1. freestanding Hf0.5Zr0.5O2 membrane with (011) faces and 8 cation layers, derived from the monoclinic P21/c polymorph, alternating Hf/Zr layers, 3 substitution(s) of 2 F for one O per 38 Å² cell on each side: one-shot HSE06 on r2SCAN+rVV10 orbitals and geometries (remark: not checked against measurements) surface energy (mean of both faces, relative to the crystal and free HF and H2O at 0 K) -0.71 J/m², energy relative to the bulk monoclinic (P21/c) phase and free HF and H2O at 0 K -207.7 meV per cation, energy change from the bare film (per O replaced by 2 F, taking up HF and giving off H2O, negative if favorable) -1.764 eV, change in ionisation energy from the bare film (from the bulk band edge, mean of both faces) 3.33 eV
2. gas-phase dissociation Ti(OMe)⁺ → Ti + OCH3⁺ (rearranged): ωB97M-V//ωB97X-D3(BJ) (remark: not checked against measurements; a ground state's spin is unsure) dissociation energy at 0 K 4.93 eV
3. BuSH adsorbed on bare TiN(100), intact molecule, surface coverage 0.86 nm^-2: vdW-DF2 shortest bond from adsorbate S to surface Ti 2.81 Å
4. Cu(acac)2 adsorbed on Al-terminated θ-CuAl2(001) precovered with 1.6 CH3CH(CH2)CH3 per nm², 1.83 nm² cell, acac: acetylacetonate: r2SCAN+rVV10//rev-vdW-DF2 (remark: the same calculation in rev-vdW-DF2 missed its lab check on clean surfaces; a bond is so stretched that an adsorbate may be little more than its pieces; the layer rearranges into a lower form than its reference; a pose with a barely broken bond is lower; an adsorbed state may be short-lived; it may split as it lands) adsorption energy (negative if bound) -4.63 eV